Be2Hg2ZnS5 (I-4m2) was studied in MACE-MPA-0 (machine-learned potential), where its volume per atom equals 19.9 Å³ per atom.

Within BEEF-vdW, Ti3W2Al (P4/mmm) is found to have a volume per atom of 16.2 Å³ per atom.

BaZn2Sn (R-3m) was studied in SevenNet-0 (machine-learned potential), where its isotropic shear modulus μ (Hill approximation) equals 7.86 GPa, its E_VRH equals 21.96 GPa, its elastic stiffness c11 equals 51.46 GPa, its elastic stiffness c12 equals 34.15 GPa, its elastic stiffness c13 equals 28.08 GPa and its elastic stiffness c33 equals 41.88 GPa.

GaAlSb2 (P3m1) (+1% uniaxial strain along [0001]) was studied in HSE, where its a equals 4.333 angstrom, its length of lattice vector c equals 7.218 angstrom, its ρ_calc equals 4.813 g/cm^3, its average nearest-neighbor distance equals 2.665 angstrom, its shortest Al nearest-neighbour distance equals 2.665 angstrom and its longest center-to-vertex distance in the Al coordination polyhedron equals 2.698 angstrom.